Computed values

[r2SCAN+D3(BJ)] YCl3 (space group C2/m), 2D sheet, number of layers: 2: cleavage energy = 0.16 J/m²
[WC] InAlAsSb (space group R3m), substitutional germanium on the aluminum site, 1/7 substitution (remark: doubtful: it includes the strain energy of another functional's geometry): substitution energy = 1.24 eV